{"compound": "monoclinic Ag2BiF8 (silver bismuth fluoride)", "space_group": "C2/m", "method": "rev-vdW-DF2", "density of states within about 0.4 eV of the Fermi level [states/eV per atom]": 0.381}
{"compound": "TiFeCoSi", "space_group": "F-43m", "method": "optB86b-vdW", "density of states within about 0.4 eV of the Fermi level [states/eV per atom]": 0.575, "spin polarisation near the Fermi level [%]": 59.51, "largest spin moment on one atom [μB]": 0.566}